Computed values

Y3GeTe2 (space group C2/c) by r2SCAN+rVV10 => spectral reflectance R(λ) at 450 nm 34 %, spectral reflectance R(λ) at 550 nm 34 %, spectral reflectance R(λ) at 633 nm 32 %, spectral reflectance R(λ) at 650 nm 31 %
LiAmSe2 (space group R-3m, No. 166) by r²SCAN => spectral reflectance R(λ) at 450 nm 19 %, spectral reflectance R(λ) at 550 nm 24 %, spectral reflectance R(λ) at 633 nm 22 %, spectral reflectance R(λ) at 650 nm 22 %
Ba5Te4I (space group Immm, No. 71) by r2SCAN+rVV10 => spectral reflectance R(λ) at 450 nm 20 %, spectral reflectance R(λ) at 550 nm 15 %, spectral reflectance R(λ) at 633 nm 12 %, spectral reflectance R(λ) at 650 nm 11 %
CaAu2ZnAl2 (space group P-3m1) by r²SCAN => spectral reflectance R(λ) at 450 nm 60 %, spectral reflectance R(λ) at 550 nm 65 %, spectral reflectance R(λ) at 633 nm 62 %, spectral reflectance R(λ) at 650 nm 61 %
ScTiGa (space group P4/nmm) by r²SCAN => spectral reflectance R(λ) at 450 nm 49 %, spectral reflectance R(λ) at 550 nm 47 %, spectral reflectance R(λ) at 633 nm 55 %, spectral reflectance R(λ) at 650 nm 57 %
Mg7Cu (space group P-6m2, No. 187) by r²SCAN => spectral reflectance R(λ) at 450 nm 89 %, spectral reflectance R(λ) at 550 nm 89 %, spectral reflectance R(λ) at 633 nm 88 %, spectral reflectance R(λ) at 650 nm 88 %
ScPtAu2 (space group P4mm, No. 99) by r²SCAN => spectral reflectance R(λ) at 450 nm 49 %, spectral reflectance R(λ) at 550 nm 51 %, spectral reflectance R(λ) at 633 nm 44 %, spectral reflectance R(λ) at 650 nm 43 %
BaMg2PtAl (space group P4/mmm, No. 123) by r²SCAN => spectral reflectance R(λ) at 450 nm 49 %, spectral reflectance R(λ) at 550 nm 49 %, spectral reflectance R(λ) at 633 nm 47 %, spectral reflectance R(λ) at 650 nm 47 %
Tb4CoCd (space group F-43m) by r²SCAN => spectral reflectance R(λ) at 450 nm 61 %, spectral reflectance R(λ) at 550 nm 56 %, spectral reflectance R(λ) at 633 nm 52 %, spectral reflectance R(λ) at 650 nm 53 %
Nb4W3 (space group Cm, No. 8) by r²SCAN => spectral reflectance R(λ) at 450 nm 55 %, spectral reflectance R(λ) at 550 nm 57 %, spectral reflectance R(λ) at 633 nm 59 %, spectral reflectance R(λ) at 650 nm 60 %
SrAgAl (space group Pnma, No. 62) by r²SCAN => spectral reflectance R(λ) at 450 nm 64 %, spectral reflectance R(λ) at 550 nm 63 %, spectral reflectance R(λ) at 633 nm 58 %, spectral reflectance R(λ) at 650 nm 58 %
WCo (space group P63/mmc, No. 194) by r²SCAN => spectral reflectance R(λ) at 450 nm 59 %, spectral reflectance R(λ) at 550 nm 56 %, spectral reflectance R(λ) at 633 nm 58 %, spectral reflectance R(λ) at 650 nm 59 %
Ba3Pd3In8 (space group Immm, No. 71) by r²SCAN => spectral reflectance R(λ) at 450 nm 57 %, spectral reflectance R(λ) at 550 nm 55 %, spectral reflectance R(λ) at 633 nm 57 %, spectral reflectance R(λ) at 650 nm 58 %
half-Heusler MnPdSb (space group F-43m, No. 216) by r²SCAN => spectral reflectance R(λ) at 450 nm 39 %, spectral reflectance R(λ) at 550 nm 32 %, spectral reflectance R(λ) at 633 nm 27 %, spectral reflectance R(λ) at 650 nm 25 %
Zr6RhIn (space group R-3) by r²SCAN => spectral reflectance R(λ) at 450 nm 53 %, spectral reflectance R(λ) at 550 nm 59 %, spectral reflectance R(λ) at 633 nm 63 %, spectral reflectance R(λ) at 650 nm 63 %
Pd9Ga2Sn (space group P4/mmm, No. 123) by r²SCAN => spectral reflectance R(λ) at 450 nm 62 %, spectral reflectance R(λ) at 550 nm 67 %, spectral reflectance R(λ) at 633 nm 66 %, spectral reflectance R(λ) at 650 nm 65 %
Hf6Rh7Al16 (space group Fm-3m) by r²SCAN => spectral reflectance R(λ) at 450 nm 53 %, spectral reflectance R(λ) at 550 nm 49 %, spectral reflectance R(λ) at 633 nm 44 %, spectral reflectance R(λ) at 650 nm 44 %
V4BC2 (space group Cmcm, No. 63) by r²SCAN => spectral reflectance R(λ) at 450 nm 46 %, spectral reflectance R(λ) at 550 nm 53 %, spectral reflectance R(λ) at 633 nm 56 %, spectral reflectance R(λ) at 650 nm 56 %
Mg3Ni2Al (space group Fd-3m, No. 227) by r²SCAN => spectral reflectance R(λ) at 450 nm 58 %, spectral reflectance R(λ) at 550 nm 70 %, spectral reflectance R(λ) at 633 nm 67 %, spectral reflectance R(λ) at 650 nm 67 %
MgPd6Pt (space group P4/mmm, No. 123) by r²SCAN => spectral reflectance R(λ) at 450 nm 61 %, spectral reflectance R(λ) at 550 nm 65 %, spectral reflectance R(λ) at 633 nm 69 %, spectral reflectance R(λ) at 650 nm 70 %
La2Pd4Ga3 (space group Cmce, No. 64) by r²SCAN => spectral reflectance R(λ) at 450 nm 47 %, spectral reflectance R(λ) at 550 nm 50 %, spectral reflectance R(λ) at 633 nm 54 %, spectral reflectance R(λ) at 650 nm 55 %
Ca3Zn4Al7 (space group C2/m, No. 12) by r²SCAN => spectral reflectance R(λ) at 450 nm 65 %, spectral reflectance R(λ) at 550 nm 62 %, spectral reflectance R(λ) at 633 nm 61 %, spectral reflectance R(λ) at 650 nm 62 %
Ca2Pd2Pt (space group C2/c, No. 15) by r²SCAN => spectral reflectance R(λ) at 450 nm 49 %, spectral reflectance R(λ) at 550 nm 48 %, spectral reflectance R(λ) at 633 nm 49 %, spectral reflectance R(λ) at 650 nm 50 %
Sr2Pt7GaP3 (space group I-4m2, No. 119) by r²SCAN => spectral reflectance R(λ) at 450 nm 45 %, spectral reflectance R(λ) at 550 nm 50 %, spectral reflectance R(λ) at 633 nm 56 %, spectral reflectance R(λ) at 650 nm 57 %
CaLa2InN (space group P4/mmm, No. 123) by r2SCAN+rVV10 => spectral reflectance R(λ) at 450 nm 45 %, spectral reflectance R(λ) at 550 nm 48 %, spectral reflectance R(λ) at 633 nm 47 %, spectral reflectance R(λ) at 650 nm 46 %
Ta2W (space group I4/mmm) by r²SCAN => spectral reflectance R(λ) at 450 nm 49 %, spectral reflectance R(λ) at 550 nm 50 %, spectral reflectance R(λ) at 633 nm 51 %, spectral reflectance R(λ) at 650 nm 51 %
MnNiCu2 (space group P4/mmm, No. 123) by r²SCAN => spectral reflectance R(λ) at 450 nm 60 %, spectral reflectance R(λ) at 550 nm 60 %, spectral reflectance R(λ) at 633 nm 62 %, spectral reflectance R(λ) at 650 nm 62 %
MgFeGa (space group P4/nmm, No. 129) by r²SCAN => spectral reflectance R(λ) at 450 nm 48 %, spectral reflectance R(λ) at 550 nm 51 %, spectral reflectance R(λ) at 633 nm 57 %, spectral reflectance R(λ) at 650 nm 57 %
Ti2VB2 (space group Immm, No. 71) by r²SCAN => spectral reflectance R(λ) at 450 nm 47 %, spectral reflectance R(λ) at 550 nm 51 %, spectral reflectance R(λ) at 633 nm 51 %, spectral reflectance R(λ) at 650 nm 51 %
Sc2CoPt (space group P4/mmm) by r²SCAN => spectral reflectance R(λ) at 450 nm 46 %, spectral reflectance R(λ) at 550 nm 39 %, spectral reflectance R(λ) at 633 nm 45 %, spectral reflectance R(λ) at 650 nm 47 %
Zr5CoZn4 (space group P4/mmm, No. 123) by r²SCAN => spectral reflectance R(λ) at 450 nm 50 %, spectral reflectance R(λ) at 550 nm 53 %, spectral reflectance R(λ) at 633 nm 54 %, spectral reflectance R(λ) at 650 nm 54 %
MgPd6In5 (space group Cmmm, No. 65) by r²SCAN => spectral reflectance R(λ) at 450 nm 36 %, spectral reflectance R(λ) at 550 nm 38 %, spectral reflectance R(λ) at 633 nm 69 %, spectral reflectance R(λ) at 650 nm 76 %